Computed values

Formula & Symmetry & Functional & Atomic volume [Å³/atom] \\
\hline
Pb5S2Se3 & I4/mmm & CAM-B3LYP+SOC & 28.9 \\